Cu6ZnSi (space group P-6m2) by r²SCAN => density 8.41 g/cc, decomposition energy ΔEd (compound minus competing phases) 11 meV/atom, atomization energy per atom 3.76 eV/atom, electronic density of states at the Fermi level N(EF) 0.29 per eV per atom
LiYOSe (space group P4/nmm) by HSE => formation energy from the elements -2.56 eV/atom
GdNi2Sn intermetallic (space group Fm-3m), (110) facet, slab: large by r²SCAN => r²SCAN adsorption energy of H -0.828 eV
LiSO3F (space group C2/m) by r²SCAN => formation energy from the elements -1.92 eV/atom